{"formula": "Σ29 (423)[11-2] symmetric tilt grain boundary in bcc Nb", "xc": "r²SCAN", "remark": "not checked against measurements", "work of separation relative to the crystal's relaxed free surfaces [J/m^2]": 3.93, "W_sep (perfect crystal, cleaved on the boundary planes) [J/m^2]": 5.02}
{"formula": "O solute at the (10-11)[1-210] symmetrical tilt grain boundary in hcp Ru", "case": "one solute atom per 0.66 nm²", "xc": "PBEsol", "remark": "only its sign in r2SCAN was checked against measurements", "Rice-Wang strengthening energy per solute atom (positive = strengthening, negative = embrittling), solute in its most stable site on either fracture surface [eV]": -3.58}
{"formula": "interstitial C at the asymmetric 52.2° grain boundary (3 -4 0)/(2 -11 10) (Σ75) in CsCl-type RuAl", "case": "site ranked 113 of 125 from the most stable by a learned potential, 0.75 solute atoms per nm²", "xc": "LAK + Landauer transport", "remark": "the same calculation in r2SCAN missed its lab check on pure metals' clean boundaries", "additional specific resistance due to the solute [fΩ m²]": 0.275, "Sharvin-corrected specific resistance [fΩ m²]": 1.69, "mean electron reflectivity seen from the (3 -4 0) grain [%]": 69.5, "mean electron reflectivity seen from the (2 -11 10) grain [%]": 69.7, "specific Landauer conductance (per unit area) [×10¹⁵ S/m²]": 0.4123}
{"formula": "indium gallium zinc oxide InGaZnO4", "sg": "P2/m", "case": "indium–oxygen divacancy, with its cations ordered, on the In site with 6 O neighbours at a mean 2.19 Å and the O site with 3 In + 1 Zn neighbours at a mean 2.12 Å, net spin 1 μB at charge 0 and 0 μB at charge -1", "xc": "DD-r2SCAN + one-dimensional multiphonon theory with HSE06 coupling", "remark": "from an extrapolated curve; near or past the s-wave limit, so it only shows fast capture; such values missed their lab check badly, and real capture can be far faster", "direct non-radiative multiphonon capture cross-section for holes at 300 K, defect initially in charge state -1 [cm²]": 1.1e-14}
{"formula": "1T-ZrS2 monolayer, free-standing, with one top-side S point vacancy and one Ti atom", "xc": "RPBE on r2SCAN+rVV10 geometries", "remark": "the same calculation in r2SCAN+rVV10 missed its lab check; may not be converged", "relative energy of the permeation transition state (reference: isolated atom) [eV]": -2.95, "transition-state energy for passing through the sheet, relative to an adatom on the pristine sheet [eV]": 1.64}
{"formula": "Y-O bond breaking by F⁻(aq) in Y2O3 modeled as an YCl2(H2O)-OY(OH)2(H2O) cluster", "case": "3 further explicit waters, etchant at 1 mol/L, a path on which the metal first binds the new group", "xc": "PBE0-D3(BJ)/SMD//B3LYP-D4", "remark": "this method missed its lab check; the change with temperature is unreliable; the metal has fewer neighbors than in many solids, so may react far more easily than its film; the metal may hold too few waters; ωB97M-V's barriers on metals are below measured ones; forms with a further bridge, which can be much lower, were left out", "log₁₀(k_TST/s⁻¹) per bond (80 °C, [etchant] = 1 M)": 6.6}
{"formula": "HF adsorbed on bare In0.5Ga0.5As(110)", "case": "coverage 0.69 per nm², intact", "xc": "RPA@PBEsol//r2SCAN+rVV10", "remark": "not checked against measurements; the alloy is an ordered stand-in", "adsorption energy (negative if bound) [eV]": -0.40}
{"formula": "C2H2(a) → 2 CH(a) over the N/Ti-terminated TiN(100) facet", "xc": "r2SCAN+rVV10//rev-vdW-DF2", "remark": "the same calculation in rev-vdW-DF2 missed its lab check", "activation barrier relative to the adsorbed reactant [eV]": 1.57, "ETS − E(gas-phase reactant) [eV]": 0.70}